DFT results

Q: What does r²SCAN give for CsBa₂Cr₂F₁₁ (space group I4/mmm, tetragonal)?
A: The largest local moment is 2.38 Bohr magnetons, the magnetic polarization J is 0.00 T and the E(lowest non-FM order) − E(FM) is -13 meV per magnetic atom.

Task: estimate the r²SCAN result for K₄Mn₇As₆ (space group P4̄m2, tetragonal).
Answer: total magnetic moment per atom 0.29 μB/atom

Q: What does r²SCAN give for Rb₅Lu(O₂)₄ (space group I4̄, tetragonal)?
A: The total magnetic moment per atom is 0.00 μB/atom.

Q: What does r²SCAN give for Cu₂FeVO₄ (space group P2₁/m, monoclinic)?
A: The V/N is 11.1 Å³/atom.

Task: estimate the r2SCAN+U result for CuMn₂F₆ (space group Pca2₁, orthorhombic).
Answer: calculated minimum vertical gap between the valence and conduction bands 1.23 eV

Task: estimate the r²SCAN result for alpha-PbO2-type manganese(II) fluoride.
Answer: total magnetic moment per atom 0.00 μB/atom

Q: What does r²SCAN give for ThTaO₄Cl (space group C2/m, monoclinic)?
A: The formation energy per atom is -3.30 eV/atom.

Task: estimate the r2SCAN+U result for LaMnO3 (space group P21/c).
Answer: density ρ 6.59 g/cc
As measured, LaMnO3 (Pnma) has a density of 6.57 g/cm³.